According to r2SCAN, a stack of amorphous HfO2 between Ru(0001) electrodes (interface 1) (remark: one small model of the interface) has an areal density of electrode–oxide Ru-Hf bonds of 6.3 per nm², a mean Ru-Hf bond length across the electrode/oxide interface of 3.14 angstrom, an areal density of electrode–oxide Ru-O bonds of 9.5 per nm² and a mean Ru-O bond length across the electrode/oxide interface of 2.25 angstrom.